DFT results

Calculations on monoclinic InGaTe3 (Cc) with PBEsol, with HSE06's band energies yield an electron momentum scattering time of 35 fs, a thermopower magnitude at an electron density of 10¹⁸ cm⁻³ from the same model of 410 μV K⁻¹, a conduction-band density-of-states mass from the HSE06 band structure of 0.65 m_e, a ρ_acoustic/ρ_total for holes, to the nearest 5% of 5 %, a hole transport lifetime τtr of 32 fs and a hole mobility along the highest-mobility axis (full matrix elements) of 270 cm²/(V s).